| formula | symmetry | system | method | remark | theoretical largest gap near EF [eV] | theoretical occupied-unoccupied gap [eV] | net spin magnetic moment per cell [μ_B] | maximum local spin moment [μ_B] |
|---|---|---|---|---|---|---|---|---|
| ordered SrS0.2Se0.8 | I4/mmm | neutral point defect Va(Sr) (next to 4 S and 2 Se), 30-atom supercell | DSH | doubtful: the moment doesn't fit the electron count, so bands are partly filled on this k-mesh | 2.133 | 0.000 | 1.75 | 0.826 |